Computed values

Q: What does GGA-PBEsol give for Li$_{3}$Cl$_{2}$At [Imm2] ((001) biaxial strain, ε = -2.4%)?
A: The softest optical mode frequency at q = 0 (negative if unstable) is 50.36 cm⁻¹, the mean electronic dielectric constant ε$_{∞}$ is 3.149 and the zero-frequency electronic refractive index (directional average) is 1.774.

Task: estimate the r²SCAN result for WPtHg [P4/nmm] (lattice fixed to that of WPtAg).
Answer: softest optical mode frequency at q = 0 (negative if unstable) 15.92 cm⁻¹

Q: What does r²SCAN give for TiCr$_{5}$ [C2/m] (lattice fixed to that of TiV$_{5}$)?
A: The softest optical mode frequency at q = 0 (negative if unstable) is 158.7 cm⁻¹.

Task: estimate the GGA-PBEsol result for BaSr$_{2}$In [I4/mmm].
Answer: softest optical mode frequency at q = 0 (negative if unstable) 44.91 cm⁻¹

Task: estimate the PET-OMat-S+D3(BJ) (machine-learned potential) result for YZnNS [R$\bar{3}$m].
Answer: softest optical mode frequency at q = 0 (negative if unstable) 54.54 cm⁻¹

Task: estimate the rVV10 result for 2H-CrS$_{2}$ ([11$\bar{2}$0], [0001] shear strain component = +3.6%).
Answer: softest optical mode frequency at q = 0 (negative if unstable) 20.38 cm⁻¹

Task: estimate the HSE result for ordered ZrS$_{1.75}$Te$_{0.25}$ [R3m].
Answer: softest optical mode frequency at q = 0 (negative if unstable) 56.84 cm⁻¹

Q: What does rigid-ion Morse (force field) give for Ba$_{4}$Ge$_{3}$O$_{10}$ [I4/mmm]?
A: The softest optical mode frequency at q = 0 (negative if unstable) is 62.17 cm⁻¹.

Q: What does SevenNet-l3i5 (machine-learned potential) give for ordered In$_{0.4}$Ga$_{0.6}$As [I$\bar{4}$m2] (lattice fixed to that of In$_{2}$Ga$_{3}$Sb$_{5}$)?
A: The softest optical mode frequency at q = 0 (negative if unstable) is 44.17 cm⁻¹.

Task: estimate the GGA-PBEsol result for YPd$_{3}$P [I4mm].
Answer: softest optical mode frequency at q = 0 (negative if unstable) 109.9 cm⁻¹, phonon resistivity ρ$_{ph}$ perpendicular to c at T = 300 K 31.78 μΩ-cm, ρ$_{c}$ (phonon-limited, 300 K) 29.77 μΩ-cm, electron-phonon coupling strength λ 0.421 and electron mean free path at 300 K 5.202 nm

Task: estimate the GGA-PBEsol result for CsClF$_{6}$ [R$\bar{3}$].
Answer: softest optical mode frequency at q = 0 (negative if unstable) 36.55 cm⁻¹, mean electronic dielectric constant ε$_{∞}$ 2.425, zero-frequency electronic refractive index (directional average) 1.557 and signed birefringence (n$_{ε}$ − n$_{ω}$) 0.021

Task: estimate the HSE result for Ag4Si [Im-3m].
Answer: softest optical mode frequency at q = 0 (negative if unstable) -41.24 cm⁻¹

Q: What does HSE give for AgPt$_{2}$Cu [Pmmm]?
A: The softest optical mode frequency at q = 0 (negative if unstable) is 62.86 cm⁻¹.

Q: What does HSE give for La2NiSb [Amm2]?
A: The softest optical mode frequency at q = 0 (negative if unstable) is 50.94 cm⁻¹.

Task: estimate the r2SCAN+D3(BJ) result for Zr$_{3}$S$_{4}$Se$_{2}$ [C2/m] (lattice fixed to that of Sn$_{3}$S$_{4}$Se$_{2}$).
Answer: softest optical mode frequency at q = 0 (negative if unstable) 58.38 cm⁻¹

Task: estimate the GGA-PBEsol result for CaAl$_{2}$S$_{4}$ [Cccm].
Answer: softest optical mode frequency at q = 0 (negative if unstable) 75.29 cm⁻¹, mean electronic dielectric constant ε$_{∞}$ 5.226, orientation-averaged phonon thermal conductivity at 300 K 3.363 W/m·K, mean phonon thermal conductivity κ$_{ph}$ at 300 K, excluding phonon-isotope scattering 3.387 W/m·K and zero-frequency electronic refractive index (directional average) 2.286

Q: What does HSE give for Ag$_{2}$CuMg [Pmm2]?
A: The softest optical mode frequency at q = 0 (negative if unstable) is 97.31 cm⁻¹.

Task: estimate the GGA-PBEsol result for HfIn$_{3}$N$_{4}$ [Pm$\bar{3}$m] ((110) biaxial strain, ε = +1.6%).
Answer: softest optical mode frequency at q = 0 (negative if unstable) 47.78 cm⁻¹

Task: estimate the PET-OMat-S (machine-learned potential) result for Nb$_{2}$Ni [I4/mcm].
Answer: softest optical mode frequency at q = 0 (negative if unstable) 124.1 cm⁻¹

Task: estimate the HSE result for PbTe [P6$_{3}$/mmc].
Answer: softest optical mode frequency at q = 0 (negative if unstable) -28.96 cm⁻¹

Q: What does SevenNet-0+D3(BJ) (machine-learned potential) give for AgGaP$_{2}$Se$_{5}$S [P1]?
A: The softest optical mode frequency at q = 0 (negative if unstable) is 25.93 cm⁻¹.

Q: What does PET-OMAD-S (machine-learned potential) give for BaScAgSe$_{3}$ [Cmcm] (lattice fixed to that of BaYAgSe$_{3}$)?
A: The softest optical mode frequency at q = 0 (negative if unstable) is 39.57 cm⁻¹.

Q: What does Stillinger-Weber (force field) give for ordered Cd$_{0.5}$Hg$_{0.5}$S$_{0.25}$Te$_{0.75}$ [Pmm2]?
A: The softest optical mode frequency at q = 0 (negative if unstable) is 41.30 cm⁻¹.

Task: estimate the r²SCAN result for ordered Sr$_{0.5}$Ca$_{0.5}$O$_{2}$ [C2].
Answer: softest optical mode frequency at q = 0 (negative if unstable) 132.0 cm⁻¹, orientation-averaged phonon thermal conductivity at 300 K 5.408 W/m·K and mean phonon thermal conductivity κ$_{ph}$ at 300 K, excluding phonon-isotope scattering 5.427 W/m·K